{"formula": "Rb3AuPb4", "sg": "Pmmn", "xc": "DFT (r2SCAN)", "closest Au–Pb contact distance [angstrom]": 2.92, "closest Rb–Au contact distance [angstrom]": 3.49}
{"formula": "trigonal BaSrPd2P2", "sg": "P-3m1", "xc": "DFT (r2SCAN)", "closest Pd–P contact distance [angstrom]": 2.41, "closest Sr–Pd contact distance [angstrom]": 3.27, "closest Ba–P contact distance [angstrom]": 3.40}
{"formula": "tetragonal AgGa2Se4", "sg": "P-42m", "xc": "r²SCAN+rVV10", "closest Ga–Se contact distance [angstrom]": 2.41, "closest Ag–Se contact distance [angstrom]": 2.59}
{"formula": "monoclinic Rb2GeSe3", "sg": "C2/m", "xc": "r²SCAN+rVV10", "closest Ge–Se contact distance [angstrom]": 2.30, "closest Rb–Se contact distance [angstrom]": 3.35}